Calculated properties

MoNi6Pd (P4/mmm, tetragonal) / r²SCAN / resistivity–mean free path product along the worst axis: 30.3 ×10⁻¹⁶ Ω m²
Co2LaZn9 (I41/amd, tetragonal) / r²SCAN / resistivity–mean free path product along the worst axis: 45.3 ×10⁻¹⁶ Ω m²